According to r2SCAN+rVV10, AlMe2(OiPr) adsorbed on a free monolayer of MoS2, with one top S in 16 missing (adsorbed as the whole molecule, 0.72 per square nanometre) has a shortest bond from adsorbate Al to surface S of 2.69 Å, a largest change in Al-C bond length on adsorption of 0.022 Å and a largest change in C-O bond length on adsorption of -0.011 Å.